Calculated properties

| crystal | symmetry | functional | result |
|---|---|---|---|
| HgZn4Se3Te2 | Imm2 | r²SCAN | density 6.037 g/cm³; mean distance to the nearest neighbour 2.533 Å; lattice constant a 4.190 Å; lattice constant b 4.208 Å; lattice constant c 29.77 Å; mean distance from the Hg site to its 4 nearest neighbours 2.734 Å |
| BaPt3O6 | Cmmm | r²SCAN | density 10.45 g/cm³; mean distance to the nearest neighbour 2.073 Å; lattice constant a 7.451 Å; lattice constant b 10.64 Å; lattice constant c 3.282 Å; mean distance from the Ba site to its 8 nearest neighbours 2.613 Å |
| GeTiO4 | Cc | r²SCAN | density 2.519 g/cm³; mean distance to the nearest neighbour 1.746 Å; lattice constant a 5.632 Å; lattice constant b 9.471 Å; lattice constant c 9.126 Å; β of the conventional cell 92.28 ° |
| orthorhombic Ta2NbCo6Ga3 | Immm | r²SCAN | density 10.88 g/cm³; mean distance to the nearest neighbour 2.558 Å; lattice constant a 4.183 Å; lattice constant b 5.914 Å; lattice constant c 12.55 Å; mean distance from Ta to its 8 nearest neighbours 2.559 Å |